DFT results

| Formula | Symmetry | Case | Method | Remark | Result |
|---|---|---|---|---|---|
| RbSbSeTe | No. 160 | on the lattice of KSbSeTe | r2SCAN meta-GGA | doubtful | harmonic average of the effective mass of holes over crystal directions 0.608 mₑ |
| Pb4Sn2S3Se3 | Cm | -1.5% biaxial strain in the (100) plane | HSE06 hybrid DFT | - | calculated energy band gap 0.43 eV |
| Li2Se2BiPS2 | No. 6 | - | HSE06 hybrid DFT | doubtful: it includes the strain energy of another functional's geometry | E_f -0.61 eV/atom |
| TiGeO4 | No. 82 | +0.75% biaxial strain in the (001) plane | r2SCAN meta-GGA | - | strain energy Es 0.131 meV atom⁻¹; half-trace of the in-plane stress tensor (compression negative) 0.138 GPa |
| 1T-zirconium(IV) telluride | No. 164 | - | r²SCAN+D3(BJ) | - | volume 30.7 Å³ per atom |
| calcium gallium niobium oxide Ca2GaNbO6 | No. 87 | - | r2SCAN meta-GGA | doubtful: two programs disagree under PBEsol | harmonic average of the effective mass of holes over crystal directions 2.035 mₑ |
| Mn2FeAl3 | P4/mmm | - | PET-OMat-S (machine-learned potential) | - | shear modulus (VRH average) 61.72 GPa; isotropic Young's modulus in the Voigt–Reuss–Hill (VRH) scheme 158.4 GPa; elastic stiffness coefficient c11 240.8 GPa; elastic stiffness coefficient c12 96.68 GPa; elastic stiffness coefficient c13 120.0 GPa; elastic stiffness coefficient c33 107.7 GPa |
| Pb3Sn2S2Te3 | R3m | - | PET-OMat-S (machine-learned potential) | - | E_f -0.40 eV/atom |
| intermetallic Zr4MoGa3 | No. 140 | at 16 GPa | PET-OMat-S (machine-learned potential) | - | volume 17.0 Å³ per atom |
| Sn2NiF6 | P-3 | spins alternating (10-11) planes | B3LYP | - | maximum atom-resolved spin moment 1.770 μB |
| Sr2NH (strontium nitride hydride) | No. 227 | - | DFT (PBEsol) | - | me* 0.62 mₑ |
| PbNb6O16 | Amm2 | - | r2SCAN meta-GGA | - | volume 13.0 Å³ per atom |
| intermetallic Cs4CdZnSn2 | No. 12 | - | r2SCAN meta-GGA | - | ⟨dNN⟩ (Sn site, 2-fold coordination) 2.677 Å |
| Cu4I3Cl | No. 215 | -0.5% biaxial strain in the (001) plane | B3PW91 | doubtful: the step to a band edge, which was taken from another method's bands, may not hold here | calculated energy band gap 2.59 eV |
| FePO4 | I41/a | at 6 GPa | HSE06 hybrid DFT | - | calculated energy band gap 3.23 eV |
| CoCu5 | P2/m | - | DFT-LDA | - | magnetization M 0.19 μ_B/atom |